{"formula": "gaseous SeH(NiPr2)", "case": "name: (diisopropylamido)hydridoselenium", "xc": "ωB97M-V without VV10//ωB97X-D3(BJ)", "remark": "not checked against measurements", "mean static electronic polarizability [Å³]": 16.5}
{"formula": "the aqueous oxidation of the In-N bond of In(OH)2(H2O)-NH2 (a cluster model of InN) by Br2", "case": "3 further explicit waters, etchant at 1 mol/L, multistep oxidation", "xc": "ωB97M-V/SMD//B3LYP-D4", "remark": "this method missed its lab check; includes the metal's uptake of water; the metal may hold too few waters", "Gibbs energy of the reactant complex relative to the separated reactants (25 °C) [kJ/mol]": 17.4, "Gibbs energy of the first intermediate relative to the separated reactants (with the bond whole and no new group other than water on the metal, 25 °C) [kJ/mol]": -9.8, "Gibbs energy of the third transition state relative to the separated reactants (In-Br forms and In-O breaks, 25 °C) [kJ/mol]": -10.4, "Gibbs energy of the third intermediate relative to the separated reactants (with the bond whole and a new group other than water on the metal after the oxidant has split, 25 °C) [kJ/mol]": -45.7, "Gibbs energy of the fourth transition state relative to the separated reactants (In-N breaks, 25 °C) [kJ/mol]": -21.4}
{"formula": "hydroxylated rutile SnO2(110), with 4.7 terminal OH and 4.7 bridging OH per nm²", "case": "reaction O-SnMe(NMe2)2* + H2O → O-SnMe(NMe2)(OH)* + HNMe2 (co-reactant's ligand exchange; following O-H* + SnMe(NMe2)3 → O-SnMe(NMe2)2* + HNMe2; the grafted Sn is bonded to one O and one OH of the surface), 1.29 nm² cell", "xc": "HSE06-D3(BJ)//r2SCAN+rVV10", "remark": "r2SCAN+rVV10 missed its lab check on barriers; a barrierless path may exist; a lower path may exist; no saddle was found; sensitive to the slab's thickness", "activation barrier (from the adsorbed state) [eV]": 0.25}
{"formula": "an extra Rh atom in amorphous SiOₓ with x = 1.5", "case": "charge -1, Fermi level at mid-gap, mean over cells' lowest sites", "xc": "r2SCAN meta-GGA", "remark": "not checked against measurements; the glass is a bond-switching model", "solution energy (against bulk Rh) [eV]": 1.39, "solution energy (against a free Rh atom) [eV]": -4.01}
{"formula": "rutile TiO2", "sg": "P42/mnm", "case": "Co on Ti's site, charge +2, spin 3/2, about Cs symmetry, nucleus: O with 3 Ti at 1.87 to 2.14 Å, 2.72 Å from the atom with the most spin", "xc": "HSE06 hybrid DFT", "remark": "a lower, rearranged state exists", "isotropic ¹⁷O hyperfine coupling a [MHz]": -3.64, "axial ¹⁷O hyperfine coupling b (A∥ = a + 2b) [MHz]": 1.62, "quadrupole coupling eQVzz/h of ¹⁷O [MHz]": -1.96, "field-gradient asymmetry η": 0.67, "net spin on the atom (in its Voronoi cell) [electrons]": 0.051, "net s spin on the atom (in its PAW sphere) [electrons]": 0.002}
{"formula": "cubic HfC", "sg": "Fm-3m", "case": "sheared along [11-2] on (111), cell otherwise free to relax", "xc": "r2SCAN meta-GGA", "remark": "past the first instability in r2SCAN", "volume change (at 42% shear strain) [%]": 14.3, "volume change (at 45.5% shear strain) [%]": 16.4, "volume change (at 49% shear strain) [%]": 18.5}
{"formula": "gas-phase reaction Ta(CH3O)2F3 + CH3OH → Ta(CH3O)3F2 + HF", "xc": "PBE0-D3(BJ)//ωB97X-D3(BJ)", "remark": "the same calculation in ωB97M-V missed its lab check on transition metals' reaction enthalpies", "reaction enthalpy at 298 K [kJ/mol]": 24.4}
{"formula": "a-In-Zn-O (cation ratio In:Zn = 2:1)", "case": "nearest metal to an H on metal at an O vacancy holding one H (charge +1)", "xc": "r2SCAN ΔSCF", "remark": "not checked against measurements; a learned potential made the glass; without the cell's charged background, about 0.2 eV higher per unit of positive charge; some sites aren't minima in HSE06; some sites include a lasting rearrangement of the glass", "core-level In 3d binding-energy shift (relative to its element's mean in the defect-free film, mean over 17 sites where that is In) [eV]": 0.08, "core-level In 3d binding-energy shift (relative to its element's mean in the defect-free film, lowest of 17 sites where that is In) [eV]": -0.38, "core-level In 3d binding-energy shift (relative to its element's mean in the defect-free film, highest of 17 sites where that is In) [eV]": 0.52, "core-level In 3d binding-energy shift (relative to its element's mean in the defect-free film, mean over the 12 sites where it's bonded to 4 O and 1 H) [eV]": 0.16, "core-level In 3d binding-energy shift (relative to its element's mean in the defect-free film, mean over the 5 sites where it's bonded to 5 O and 1 H) [eV]": -0.12}
{"formula": "TiBr(ads) on the mixed Si–Ti termination of C54-TiSi2(131) (unit cell edges a < b < c)", "xc": "rev-vdW-DF2", "net Bader charge on the adsorbate [e]": 0.47, "work function change on adsorption (one adsorbate per 1.11 nm²) [eV]": -0.03, "highest harmonic wavenumber of the adsorbate [cm-1]": 289}
{"formula": "monoclinic ZrO2", "case": "(Mg_Zr + Ta_Zr) complex, charge state -1", "xc": "r2SCAN meta-GGA", "remark": "such values missed their lab check", "initial-state O 1s binding-energy shift from the perfect crystal (one atom 1.1 Å from the defect's centre) [eV]": -0.27, "initial-state O 1s binding-energy shift from the perfect crystal (one atom 1.5 Å from the defect's centre) [eV]": -0.29, "initial-state O 1s binding-energy shift from the perfect crystal (one atom 2.5 Å from the defect's centre) [eV]": 0.35, "initial-state O 1s binding-energy shift from the perfect crystal (one atom 2.6 Å from the defect's centre) [eV]": -0.57, "initial-state O 1s binding-energy shift from the perfect crystal (one atom 2.8 Å from the defect's centre) [eV]": -0.13, "initial-state O 1s binding-energy shift from the perfect crystal (one atom 2.9 Å from the defect's centre) [eV]": -0.64}
{"formula": "cubic ScN", "sg": "Fm-3m", "case": "sheared along [110] on (001), cell otherwise free to relax", "xc": "DFT (PBEsol)", "remark": "past the first instability in r2SCAN", "true shear stress (at 21% shear strain) [GPa]": 27.7, "true shear stress (at 24.5% shear strain) [GPa]": 28.9, "true shear stress (at 28% shear strain) [GPa]": 28.7, "true shear stress (at 31.5% shear strain) [GPa]": 27.2}
{"formula": "HfO2 on Si(001) with an interfacial SiO2 layer", "case": "Si atom (bonded to 3 O at 1.61 to 1.65 Å and 1 Si at 2.38 Å; 1.3 Å from the defect's centre; 1.7 Å into the amorphous SiO2 from the SiO2/HfO2 interface nearest the channel's upper face) at an O vacancy (charge 0; 1.6 Å into the amorphous SiO2 from the SiO2/HfO2 interface nearest the channel's upper face) in a stack", "xc": "r2SCAN ΔSCF on HSE06 geometries", "remark": "atoms' shifts narrowly missed their lab check; one small model of the interface; the frozen core made Si's shifts 12% too large in test molecules; includes this model's interface dipole", "core-level Si 2p binding-energy shift (relative to the mean line inside the Si without the defect) [eV]": 3.02}
{"formula": "Si substituting for Se in free-standing monolayer 1T-ZrSe2", "xc": "r2SCAN+rVV10", "remark": "depends on the cell's size; a carrier spreads over the cell; such values missed their lab check", "transition level above valence band (0/-2) [eV]": 0.82, "transition level below conduction band (0/-2) [eV]": 0.03, "transition level relative to the vacuum level (0/-2) [eV]": -5.17}
{"formula": "tetragonal Al3Ti", "sg": "I4/mmm", "case": "free-standing [001] nanowire (d = 0.43 nm), tI8 D0₂₂ lattice, 8 atoms per period, as Al6Ti2, at 300 K, current parallel to the wire", "xc": "PBEsol on rescaled r2SCAN geometries", "remark": "not checked against measurements; partly reconstructed from the ideal cut", "ballistic conductance (Fermi level shifted by -0.2 eV) [G₀]": 2.65, "ballistic conductance (Fermi level shifted by -0.1 eV) [G₀]": 2.36, "ballistic conductance (Fermi level shifted by +0.1 eV) [G₀]": 2.15, "ballistic conductance (Fermi level shifted by +0.2 eV) [G₀]": 2.18}
{"formula": "2H-MoSe2 (P63/mmc) substitutionally doped with rhenium to 6.7×10²⁰ cm⁻³ (4.17% of the molybdenum sites)", "case": "layered bulk crystal, periodic neutral dopants, pristine r2SCAN+rVV10 cell, no SOC", "xc": "HSE06 on r2SCAN+rVV10 geometries", "remark": "not checked against measurements", "number of free electrons per dopant": 1, "computed band gap of the undoped host [eV]": 1.388}
{"formula": "monoclinic HfO2", "sg": "P21/c", "case": "Ba on Hf's site next to Ta on Hf's site, in its lowest form at each charge", "xc": "DD-r2SCAN", "remark": "not checked against measurements", "relaxation volume (charge -2, Fermi level at the valence band top) [Å³]": 18.3, "relaxation volume (charge -2, Fermi level at the conduction band bottom) [Å³]": 15.8}